r2SCAN gives silicon at the gallium position (Si<sub>Ga</sub>) in orthorhombic CaMg<sub>5</sub>Ga<sub>2</sub> [Immm, orthorhombic] (1-in-6 replacement) a DOS within ~0.4 eV of E<sub>F</sub> of 0.339 states/eV per atom.